DFT results

TiPdSi (Pnma, No. 62); DFT-r2SCAN; bulk modulus 178 GPa
sulfur dioxide (Aea2, No. 41); rev-vdW-DF2; mean electron effective mass 2.51 m_e
Sr2Cu3O5 (Cmmm), +2% biaxial strain in the (010) plane; DFT-r2SCAN; longest distance from Sr to its first shell of neighbours 2.669 Å; strain normal to the (010) plane -1.341 %
Sn4Se3Te, sheet; DFT (LDA) (remark: doubtful); mean electron effective mass 0.15 m_e
Tl2SnI6 (Fm-3m); DFT-r2SCAN; density 5.736 g/cm³; mean distance to the nearest neighbour 3.124 Å; lattice constant a 11.43 Å; mean distance from the I site to its first shell of neighbours 2.862 Å
Ag<sub>2</sub>HgSnS<sub>2</sub>Se<sub>2</sub> (Amm2, No. 38); B3PW91 (remark: doubtful: it includes the strain energy of another functional's geometry); energy relative to the Fmm2 order 1.248 meV/atom
Fe<sub>7</sub>InN<sub>2</sub> (P4/mmm, No. 123); DFT-PBEsol; net magnetic moment 1.21 μB/atom
PtPdSi (Amm2), +1.5% uniaxial strain along [100]; DFT-PBEsol; volume 14.2 Å³/atom
Ir2Ni4Al2C (P4/mmm); DFT-r2SCAN; formation energy -0.38 eV/atom
VSnS2Se2 (P-3m1), on the lattice of NbSnS2Se2; vdW-DF-cx; density of states within about 0.2 eV of the Fermi level 0.305 states/eV per atom; spin polarisation near the Fermi level 84.50 %; largest spin moment on one atom 1.242 μB
SrRuNi<sub>3</sub>O<sub>8</sub> (R-3m, No. 166); DFT-r2SCAN; net magnetic moment 0.45 μB/atom
CaMgTl2Al (I-4m2); DFT-r2SCAN; formation energy -0.19 eV/atom